8H-CSi in No. 186
functional: r²SCAN
lattice constant a: 3.078 Å
lattice constant c: 20.13 Å
density: 3.224 g/cm³
mean distance to the nearest neighbour: 1.885 Å
shortest distance from Si to its first shell of neighbours: 1.884 Å
longest distance from Si to its first shell of neighbours: 1.893 Å
measured: a = 3.079, c = 20.147 Å (8H1 (ccch stacking)); CSi (phase not stated): density = 3200 kg/m³, or 3.2 g/cm³ (filament)

omega-phase Ti, -2.4% uniaxial strain along [1-100]
functional: r²SCAN
lattice constant a: 4.496 Å
lattice constant c: 2.833 Å
density: 4.730 g/cm³
mean distance to the nearest neighbour: 2.652 Å
shortest distance from Ti to its first shell of neighbours: 2.562 Å
longest distance from Ti to its first shell of neighbours: 2.993 Å
measured: unstrained Ti (P63/mmc): density = 4.5 g/cm³ (298 K); unstrained Ti (ω, hexagonal, P6/mmm): a = 4.625, c = 2.813 Å (298 K)